Si(100)-(2×1) with two Br atoms per dimer, one at each end, surface Si atom (bonded to 3 Si, and to C of the adsorbate; 2.0 Å below the adsorbate-free surface's top heavy atom) beside reacted GaMe3 (split into C2H6BrGa (with Br from the slab, with no bond to the surface) and CH3 (on Si)), coverage = 0.85/nm2; r2SCAN+rVV10 (remark: other products may be lower); minimum Si–Si bond length: 2.36 Å; largest bond length d(Si–Si): 2.41 Å; Si–C bond length to the adsorbate: 1.88 Å